DFT (LDA) gives MoPt5Cu4 (space group P4/mmm) a density of states N(E) averaged over approximately E_F ± 0.4 eV of 0.855 states/eV per atom.
vdW-DF-cx gives a neutral Li vacancy in LiAgCl2 (space group I-42d) (32-atom cell) a net μ_spin per cell of 0.930 μ_B and a largest single-site spin moment (m_max) of 0.102 μ_B.